Simulation summary

| Formula | Symmetry | Case | observed | Functional | Result |
|---|---|---|---|---|---|
| tetragonal HfZr₂CN₂ | No. 107 | +2.4% equibiaxial strain in (001) | - | MACE-MPA-0 (machine-learned potential) | energy difference ΔE with respect to the unstrained lattice 23.09 meV/atom; average in-plane stress (σxx + σyy)/2 (tensile > 0) 11.91 GPa |
| orthorhombic Si₂GeO₆ | No. 21 | -1% equibiaxial strain in (010) | - | DFT-r2SCAN | volume per atom 14.4 Å3/atom |
| AuGaI4 | C2/m | at 3 GPa | - | PBE+D3(BJ) | volume per atom 29.8 Å3/atom |
| Ni8GeSi7 | Cm | - | - | DFT-PBEsol | density of states N(E) averaged over approximately EF ± 0.4 eV 0.277 states/eV per atom |
| rhombohedral HfZr | No. 166 | - | - | SCAN | volume per atom 22.4 Å3/atom |
| rhombohedral PbMgS₂ | No. 166 | - | - | PET-MAD-S 1.6 (machine-learned potential) | bulk modulus 64 GPa |
| CoNi3Si8 | Cmmm | +4.5% shear strain between [100] and [001] | - | MACE-MPA-0 (machine-learned potential) | energy difference ΔE with respect to the unstrained lattice 3.500 meV/atom; shear stress component 1.884 GPa |
| tetragonal Cs₂CuBiI₆ | No. 123 | - | - | PET-MAD-S 1.6 (machine-learned potential) | lowest zone-centre optic mode frequency (negative when imaginary) -85.57 cm⁻¹ |
| Ga2AlAs3 | P3m1 | - | - | DFT-PBE | formation energy from the elements -0.39 eV/atom |
| orthorhombic TaNbCN | No. 25 | - | - | DFT-PBE | volume per atom 11.2 Å3/atom |
| MgAg2 | Immm | -2.25% uniaxial strain along [001] | - | DFT (LDA) | calculated bandgap energy 0.00 eV |
| rutile (titanium dioxide) | - | +0.5% equibiaxial strain in (001) | unstrained TiO2 (rutile, P42/mnm): smallest direct gap = 3.2 eV | PBE0 | calculated smallest valence-to-conduction band gap at the same k-point 4.082 eV |
| Sn₂VSe₆ | - | two-dimensional crystal, both in-plane lattice constants changed by +3% | - | DFT (LDA) | workfunction 5.93 eV |
| CaSnCuO3 | P4mm | - | - | rev-vdW-DF2 | volume per atom 14.9 Å3/atom |
| orthorhombic WMoO₆ | No. 38 | - | - | HSE06@PBE | calculated smallest valence-to-conduction band gap at the same k-point 2.922 eV |
| rhombohedral CsLaNF | No. 160 | uniaxially strained by +3% along [112̄0] | - | DFT-PBE | volume per atom 23.4 Å3/atom |